DFT results

Within r2SCAN meta-GGA, La₃Ru₇ (space group P6̄m2) is found to have a volume per atom of 18.6 Å3/atom.
Al₃B₈ (space group Fmmm) was studied in r2SCAN meta-GGA, where its volume per atom equals 8.9 Å3/atom.